DFT results

A surface N atom (bonded to 5 Ta, and to Hf of the adsorbate; 0.5 Å below the adsorbate-free surface's top heavy atom) beside intact adsorbed HfCl4 on adsorbate-free cubic-phase TaN(100) with structural distortion (coverage 0.65 per nm²) was studied in r2SCAN+rVV10 (remark: the thin slab distorts; the surface is metastable, as it has a lower form), where its shortest N–Ta bond length equals 2.17 Å, its longest N–Ta bond length equals 2.30 Å and its d(N–Hf_ads) equals 2.07 Å.